Crystal  Space group  Case  Functional  Result  experiment
tetragonal SiGe  #119  In substituting for Si (next to 2 Ge and 2 Si), 1 in every 15 substituted  GFN1-xTB (tight binding)  calculated max. energy gap near EF 0.273 eV; calculated gap between the highest occupied and lowest unoccupied levels 0.000 eV  Si0.5Ge0.5 (alloy, amorphous): optical gap 1.45 eV (film, hydrogenated a-Si,Ge:H, about 50 at.% Ge, glow discharge, Tauc plot)
HfGe2  Cmcm  (001) surface, 9.4 Å film  DFT (r2SCAN)  calculated band-gap energy 0.00 eV  bulk HfGe2 (Cmcm): band gap 0 eV (a metal, no gap)